Simulation summary

MS0 run on Nb10MnRe (I4/mmm) finished: electronic density of states near the Fermi level (within about 0.4 eV) = 0.923 states/eV per atom
HSE run on TiTaSi (P4/nmm) finished: electronic density of states near the Fermi level (within about 0.4 eV) = 0.387 states/eV per atom